DFT results

crystal, symmetry, case, method, remark, result
Ge₃Hf₄Ni₄Si₅, Cm, -, r2SCAN, -, electronic density of states near the Fermi level (within about 0.4 eV) 0.247 states/eV per atom; highest Gamma-point phonon wavenumber of the calculated cell 514.3 cm⁻¹; alloy formation enthalpy from the Cmcm parent compounds HfNiSi₂ and HfNiGe₂ 16.59 meV atom⁻¹
Ir-Ga compound IrGa₂, P-62m, -, r2SCAN, -, electronic density of states near the Fermi level (within about 0.4 eV) 0.274 states/eV per atom
Ti-Au compound TiAu₂, I4/mmm, "substitutional Y on the Ti site, substitution level 1/9", mBEEF, -, electronic density of states near the Fermi level (within about 0.4 eV) 0.504 states/eV per atom; spin polarization near E_F 10.85 %; total spin magnetic moment of the cell 2.115 μ_B; largest local magnetic moment (spin contribution) 0.813 μ_B
CsCl-type AlRu, -, "substitutional Mg on the Al site, substitution level 1/16", PBEsol, -, electronic density of states near the Fermi level (within about 0.4 eV) 0.804 states/eV per atom
Mn8Co10NiPd, I4/mmm, -, BEEF-vdW, -, electronic density of states near the Fermi level (within about 0.4 eV) 1.075 states/eV per atom; spin polarization near E_F 27.60 %; largest local magnetic moment (spin contribution) 2.794 μ_B
TiMo3S2Te6, Pm, "Fe substituting for Mo (next to 2 S and 4 Te), 1 in 6", LDA, -, electronic density of states near the Fermi level (within about 0.4 eV) 0.550 states/eV per atom; spin polarization near E_F 8.92 %; total spin magnetic moment of the cell 1.706 μ_B; largest local magnetic moment (spin contribution) 1.904 μ_B
Cu₂ZnAlTe₄ (copper zinc aluminum telluride), I-42m, -, PBEsol, -, electronic density of states near the Fermi level (within about 0.4 eV) 0.432 states/eV per atom
Ag-Al compound AgAl₇, R-3m, -, LDA, -, electronic density of states near the Fermi level (within about 0.4 eV) 0.352 states/eV per atom
Nb₂GaN (niobium gallium nitride), P6₃/mmc, "substitutional Zn on the Ga site, doped with 12.5% zinc", HSE06, -, electronic density of states near the Fermi level (within about 0.4 eV) 0.362 states/eV per atom
Ti₃Se₄ (titanium selenide), P6₃/m, -, HISS, "doubtful: the average over energy may be far from the value at the Fermi level itself, and can even change the other way", electronic density of states near the Fermi level (within about 0.4 eV) 0.325 states/eV per atom
PrIrGe (praseodymium iridium germanide), Pnma, -, HSE06, -, electronic density of states near the Fermi level (within about 0.4 eV) 0.190 states/eV per atom; spin polarization near E_F -0.34 %; largest local magnetic moment (spin contribution) 1.992 μ_B
La₂Pd₃Ge₅ (lanthanum palladium germanide), C2/c, "neutral Ge interstitial, supercell size: 40 atoms", r2SCAN, -, electronic density of states near the Fermi level (within about 0.4 eV) 0.333 states/eV per atom